crystal & symmetry & method & result \\
\hline
Be₂C₅Ti₄ & R-3m & r²SCAN & volume 9.4 Å³/atom \\
TaON (tantalum oxide nitride) & Pca2₁ & rev-vdW-DF2 & energy of formation -2.04 eV/atom \\